Computed values

Compound & Symmetry & System & Functional & Remark & Result \\
\hline
C28H26Sn2 & P-1 & - & r2SCAN+D3(BJ) & doubtful & hole effective mass (harmonic mean over directions) 3.196 mₑ \\
ordered CdSe0.75Te0.25 & Cm & ε_biax = +2.4% in the (100) plane & PBEsol & - & hole effective mass (harmonic mean over directions) 0.131 mₑ; E_strain 7.636 meV/atom; avg. in-plane stress (+ = tension) 1.806 GPa \\